First-principles data

compound	space group	case	method	energy relative to the unstrained cell [meV/atom]	mean in-plane stress, positive in tension [GPa]
YbPd2Pt	#123	biaxial ε∥ = +1.6%, (001) plane	SevenNet-0 (machine-learned potential)	2.981	1.706